Simulation summary

compound & space group & system & theory & result & experimental value \\
\hline
lithium hydride & Fm3̄m & (111) biaxial strain, ε = -3% & PBEsol & cell parameter a 3.898 angstrom; crystal density 0.892 g/cc; average nearest-neighbour interatomic distance 1.949 angstrom; shortest H–neighbor distance in the first coordination shell 1.949 angstrom; maximum first-shell H–neighbour separation r_max 1.949 angstrom; lattice strain Δd/d0 of the (111) planes 0.289 % & unstrained LiH (cubic, Fm-3m): density = 0.78 g/cm³ (298 K); unstrained LiH (rock-salt, Fm-3m): a = 4.083 Å (298 K, natural lithium, x-ray diffraction) \\
ordered Mg₀.₁₂₅Zn₀.₈₇₅O & R3m & (101̄0) biaxial strain, ε = -1.5% & PBE & V/N 12.2 Å³/atom & - \\